Formula; Symmetry; Functional; Remark; Result
Ba₃Mo₂O₇; I4/mmm, #139; hybrid DFT (HSE06); -; enthalpy of formation -2.48 eV/atom
Ga₂Ti₂O₇; P-1, #2; r2SCAN+U; -; calculated density 4.55 g/cm³
HgIn2Te2; P21/m; Eliashberg theory (on r2SCAN's linear response, with PBEsol's spin-orbit correction); -; "electronic heat capacity coefficient calculated with r2SCAN, after any correction for spin-orbit interaction 8.49 mJ/(mol K²); anisotropic Eliashberg Tc with the r2SCAN functional (incl. SOC correction, if any) 3.3 K; electron-phonon coupling constant λ 1.00; r2SCAN-based isotropic Migdal–Eliashberg critical temperature corrected for spin-orbit interaction where applicable 3.2 K; relative width of the superconducting gap distribution on the Fermi surface in r2SCAN, with any spin-orbit coupling correction 28 %; London magnetic penetration depth of the defect-free crystal (r2SCAN plus any SOC correction) 69 nm"
CsBeSbSe3; P21/c; r2SCAN+rVV10; -; enthalpy of formation -0.85 eV/atom
La₂Zn₃Al₆; P-62m, #189; DFT (r2SCAN); -; cell volume per atom 20.1 Å^3/atom
SrZrP₂; R-3m, #166; Boltzmann equation in r2SCAN; "without scattering by electrons; metallic, and in good metals electrons carry most of the heat; the lattice part leaves out scattering by electrons, so may be too high"; "κL anisotropy (max/min) at 300 K from the r²SCAN phonon BTE 1.02; 300 K lattice thermal conductivity (LTC) in the lowest-κ direction from r2SCAN Boltzmann transport calculations 9.08 W/(m·K); average lattice thermal conductivity at 300 K (r2SCAN) 9.2 W/(m·K)"
ThRu₂P₂; Pnma, #62; DFT (r2SCAN); -; magnetic moment per atom 0.00 μ_B/atom
strontium yttrium tantalate; I4/m, #87; DFT (r2SCAN); -; magnetic moment per atom 0.00 μ_B/atom
Y₃InN₂; P6₃/mmc, #194; DFT (r2SCAN); -; enthalpy of formation -1.47 eV/atom
lutetium hafnate; C2/m, #12; DFT (r2SCAN); -; calculated minimum vertical gap between the valence and conduction bands 4.86 eV
BaSbSe₂F; P-1, #2; AMSET (on HSE06's bands); -; "electron drift mobility in the photodiode 27.1 cm² V⁻¹ s⁻¹; hole mobility in the photodiode 2.4 cm² V⁻¹ s⁻¹"
ErNi4P2; P42/mnm; DFT (r2SCAN); -; enthalpy of formation -0.88 eV/atom